Calculated properties

rigid-ion Morse (force field) run on ordered Ge₀.₅Si₀.₅O₂ in Cmmm, orthorhombic finished: frequency of the lowest Γ-point optical mode (negative values denote imaginary frequencies) = 189.1 cm⁻¹